r²SCAN run on Nb2NiS6 (C2/m), V_S^× center (next to 2 Nb and 1 Ni), 27-atom simulation cell, with respect to the elemental phases (remark: doubtful: it includes the strain energy of another functional's geometry) finished: formation enthalpy = 2.27 eV
PBEsol run on Zr2PdS4 (I41/amd), neutral S interstitial, 28-atom cell, from the pure elements finished: formation enthalpy = 0.61 eV
r²SCAN+SOC run on In3Se4, V_In^× center (6-fold site) in a sheet, In-rich limit, 28-atom supercell finished: formation enthalpy = 0.64 eV
WC run on Ni2GaS3 (Cc), neutral Ga-on-Ni antisite (site 2 of 2), 36-atom cell, from the pure elements (remark: doubtful: it includes the strain energy of another functional's geometry) finished: formation enthalpy = -0.58 eV
SOGGA run on Al2Ga4N3P3 (P2), V_Al^× center (site 2 of 2), 24-atom simulation cell, with respect to the elemental phases finished: formation enthalpy = 3.19 eV
r²SCAN+rVV10 run on GaGe2MgSr (I-4m2), Mg_Ga^× center, 25-atom simulation cell, with respect to the elemental phases finished: formation enthalpy = -0.21 eV
r²SCAN+D3(BJ) run on Ti6V7 (R-3m), Va_Ti^× center (15-fold site), V-rich limit, 52-atom supercell finished: formation enthalpy = 3.74 eV
HSE06 run on NbRu2Ti (P4/mmm), V_Nb^× center, 32-atom simulation cell, with respect to the elemental phases (remark: doubtful: it includes the strain energy of another functional's geometry) finished: formation enthalpy = 1.10 eV
PBEsol run on CuNi3 (I4/mmm), B_i^× center, Ni-rich limit, 32-atom supercell finished: formation enthalpy = -0.47 eV
PET-MAD-S 1.6 (machine-learned potential) run on BaAu2AlSn (P4/nmm), neutral Al vacancy, 30-atom cell, from the pure elements finished: formation enthalpy = 1.42 eV
GAM run on Si2CGe (Pmc21), neutral Ge vacancy (site 2 of 2), 32-atom cell, from the pure elements (remark: doubtful: it includes the strain energy of another functional's geometry) finished: formation enthalpy = 0.33 eV
HSE06 run on C7Hf6V (C2/m), Va_Hf^× center (site 3 of 3), 42-atom simulation cell, with respect to the elemental phases (remark: doubtful: it includes the strain energy of another functional's geometry) finished: formation enthalpy = 8.97 eV